Simulation summary

Q: What does GFN1-xTB (tight binding) give for a neutral germanium interstitial (Ge_i) in wurtzite germanium carbide (calculated in a cell of 48 atoms)?
A: The calculated gap between the highest occupied and lowest unoccupied levels is 0.400 eV.